Formula & Symmetry & Case & Method & Electron affinity [eV] \\
\hline
SrLaAuSTe2 & Cmcm & (010) surface, 7.2 Å film & PBEsol+D3(BJ) & 2.87 \\